With r2SCAN, we obtain for a Ga atom (bonded to 5 O at 1.87 to 2.01 Å) in amorphous indium gallium zinc oxide with an atomic ratio of In:Ga:Zn = 3:2:1 (undefected host, quenched structure no. 5) (remark: such values missed their lab check; a learned potential made the glass) a quadrupole coupling C_Q of ⁷¹Ga of -11.1 MHz and a field-gradient asymmetry η of 0.35.